DFT results

Crystal; Symmetry; Case; Method; Density of states at the Fermi level [states/eV per atom]; Energy relative to the unstrained cell [meV/atom]; Mean in-plane stress, positive in tension [GPa]
Si4Ge3C; #215; -1.5% biaxial strain in the (001) plane; r²SCAN+rVV10; 0.028; 5.240; -3.183